amorphous HfO2 surface bearing 6.7 OH groups per nm², reaction O-H* + Hf(NMe2)4 → O-Hf(NMe2)3* + HNMe2 (Hf(NMe2)4 = tetrakis(dimethylamido)hafnium) at a full inhibitor layer of methanethiol (bound by MeSH + OH* → CH3S* + H2O; 3.3 per nm²), 1.19 nm² supercell, gas pressure 10 Pa; transition-state theory on rev-vdW-DF2//r²SCAN+rVV10 (remark: not checked against measurements; from a constrained structure, not a true saddle; one patch of a glass that a learned potential made; with estimated vibrations); base-10 logarithm of the reverse rate coefficient in s⁻¹ at 250 °C: 12.9; log10 of the reactive sticking coefficient at 250 °C: -0.7
bare C54-TiSi2(001), reaction Hf(NMe2)4 → C8H23HfN4* + H* (by C-H scission; Hf(NMe2)4 = tetrakis(dimethylamido)hafnium) at a full inhibitor layer of 3-hexyne (bound by hexyne → C6H9* + H*; 2.6 per nm²), 1.57 nm² cell, gas at 10 Pa; transition-state theory on optB88-vdW//r²SCAN+rVV10 (remark: not checked against measurements; a product has no bond to the surface, and might desorb; the slab has a lower form; with estimated vibrations); base-10 logarithm of the reverse rate coefficient in s⁻¹ at 250 °C: 8.8
clean TiN(100), reaction RuO4 → RuO3* + O* at a full inhibitor layer of isopropanol (bound by iPrOH → C3H7O* + ½ H2; 5.0 per nm²), less one molecule per cell,, 1.78 nm² supercell, gas pressure 10 Pa; transition-state theory on rev-vdW-DF2//r²SCAN+rVV10 (remark: not checked against measurements; from a constrained structure, not a true saddle; other bonds change too; with estimated vibrations); base-10 logarithm of the reverse rate coefficient in s⁻¹ at 250 °C: 10.0
hydroxylated ZrO2(-111) in the monoclinic phase, with 4.5 bridging OH/nm², reaction O-H* + Mo(NMe2)4 → O-Mo(NMe2)3* + HNMe2 (Mo(NMe2)4 = tetrakis(dimethylamido)molybdenum), 1.33 nm² supercell, gas pressure 10 Pa; transition-state theory on ωB97M-V//r²SCAN+rVV10 (remark: r2SCAN+rVV10 missed its lab check on sticking probabilities; a lower path may exist; its electronic state is in doubt); base-10 logarithm of the reverse rate coefficient in s⁻¹ at 250 °C: 13.0
bare Ru(0001) slab, reaction Ru(tmm)(CO)3 → Ru(tmm)(CO)2* + CO* (Ru(tmm)(CO)3 = tricarbonyl(trimethylenemethane)ruthenium) at a full inhibitor layer of benzotriazole (bound by benzotriazole → C6H5N3*; 1.9 per nm²), 1.57 nm² supercell, gas pressure 10 Pa; transition-state theory on r²SCAN+rVV10 (remark: not checked against measurements; from a constrained structure, not a true saddle; the inhibitors move aside, over an unknown barrier; with estimated vibrations); base-10 logarithm of the reverse rate coefficient in s⁻¹ at 250 °C: 8.3; log10 of the reactive sticking coefficient at 250 °C: 0.0
amorphous Al2O3 surface bearing 7.2 OH groups per nm², reaction [C5H7O2]* + HfCl4 → Cl* + [C5H7O2]HfCl3* at a full inhibitor layer of acetylacetone (enol) (bound by Hacac + OH* → C5H7O2* + H2O; 3.6 per nm²), 1.11 nm² supercell, gas pressure 10 Pa; transition-state theory on r²SCAN+rVV10 (remark: not checked against measurements; a product has no bond to the surface, and might desorb; an unconfirmed saddle; one patch of a glass that a learned potential made; the slab has a lower form; with estimated vibrations); base-10 logarithm of the reverse rate coefficient in s⁻¹ at 250 °C: -3.0
bare W(110) slab, reaction Mo(CO)6 → Mo(CO)5* + CO* at a full inhibitor layer of ethanol (bound by EtOH → C2H5O* + ½ H2; 6.7 per nm²), less one molecule per cell,, 1.48 nm² supercell, gas pressure 10 Pa; transition-state theory on optB88-vdW//r²SCAN+rVV10 (remark: not checked against measurements; from a constrained structure, not a true saddle; other bonds change too; the inhibitors move aside, over an unknown barrier; the reference layer relaxed to a lower form; the top may be a constrained point on the way into the layer; with estimated vibrations); base-10 logarithm of the reverse rate coefficient in s⁻¹ at 250 °C: -16.6
amorphous SiO2 with 4.1 OH per nm², reaction O-H* + Ru(PhEt)(Et-chd) → O-Ru(PhEt)(Et-chd·H)* (Ru(PhEt)(Et-chd) = (1-ethyl-1,4-cyclohexadiene)(ethylbenzene)ruthenium) at a full inhibitor layer of acetic acid (bound by AcOH + OH* → C2H3O2* + H2O; 3.4 per nm²), less one molecule per cell,, 1.45 nm² cell, gas at 10 Pa; transition-state theory on HSE06-D3(BJ)//r²SCAN+rVV10 (remark: not checked against measurements; a spectator ligand has slipped on or left its metal; an unconfirmed saddle; one patch of a glass that a learned potential made; the slab has a lower form; with estimated vibrations); base-10 logarithm of the reverse rate coefficient in s⁻¹ at 250 °C: 7.5
amorphous TiO2 surface bearing 4.1 OH groups per nm², reaction O-H* + MoO2Cl2 → O-MoO2Cl* + HCl at a full inhibitor layer of 3-hexyne (bound by hexyne + H* → C6H11*; 2.7 per nm²), less one molecule per cell,, 1.46 nm² supercell, gas pressure 10 Pa; transition-state theory on HSE06-D3(BJ)//r²SCAN+rVV10 (remark: not checked against measurements; an unconfirmed saddle; one patch of a glass that a learned potential made; with estimated vibrations); base-10 logarithm of the reverse rate coefficient in s⁻¹ at 400 °C: 12.8; log10 of the reactive sticking coefficient at 400 °C: 0.0
amorphous Si3N4 film surface with NH2 and NH site densities of 4.3 and 4.3 nm⁻², respectively, reaction N-H* + MoOF4 → N-MoOF3* + HF, 1.16 nm² supercell, gas pressure 10 Pa; transition-state theory on HSE06-D3(BJ)//r²SCAN+rVV10 (remark: r2SCAN+rVV10 missed its lab check on sticking probabilities; its edge-sharing tetrahedra may be unusually reactive; one patch of a glass that a learned potential made; the slab has a lower form; with estimated vibrations); base-10 logarithm of the reverse rate coefficient in s⁻¹ at 250 °C: 9.5; log10 of the reactive sticking coefficient at 250 °C: 0.0
bare Cu(111) slab, reaction Hf(NMe2)4 → C8H23HfN4* + H* (by C-H scission; Hf(NMe2)4 = tetrakis(dimethylamido)hafnium) at a full inhibitor layer of iodoethane (bound by EtI → C2H5* + I*; 2.7 per nm²), 1.48 nm² supercell, gas pressure 10 Pa; transition-state theory on optB88-vdW//r²SCAN+rVV10 (remark: not checked against measurements; a product has no bond to the surface, and might desorb; the inhibitors move aside, over an unknown barrier; with estimated vibrations); base-10 logarithm of the reverse rate coefficient in s⁻¹ at 250 °C: 11.7
bare Mo(110), reaction [C4H10N]* + MoCl5 → Cl* + [C4H10N]MoCl4 at a full inhibitor layer of butylamine (bound by BuNH2 → C4H10N* + ½ H2; 5.9 per nm²), 1.54 nm² cell, gas at 10 Pa; transition-state theory on rev-vdW-DF2//r²SCAN+rVV10 (remark: not checked against measurements; each molecule is taken to wait as the bound ion; from a constrained structure, not a true saddle; the top may be a constrained point on the way into the layer; with estimated vibrations); base-10 logarithm of the reverse rate coefficient in s⁻¹ at 400 °C: -2.8; log10 of the reactive sticking coefficient at 400 °C: -15.4